Formula	Case	Functional	Remark	Result
amorphous InGaZnO4 of low density (5.53 g/cm³)	O atom (bonded to 1 Ga and 2 Zn at 1.84 to 1.97 Å), defect-free, quenched sample 5	LAK on r2SCAN geometries	such values missed their lab check; a learned potential made the glass	C_Q(¹⁷O) 4.24 MHz
amorphous phase of In-Ga-Zn-O with 2:2:1 cation stoichiometry	O atom (bonded to 2 In and 1 Zn at 1.97 to 2.15 Å), defect-free quenched configuration #5	r²SCAN	such values missed their lab check; a learned potential made the glass	C_Q(¹⁷O) 5.69 MHz; quadrupolar asymmetry 0.42